First-principles data

1. trigonal Al2 N1 P1 [P3m1, No. 156]: PBEsol energy of formation -0.71 eV/atom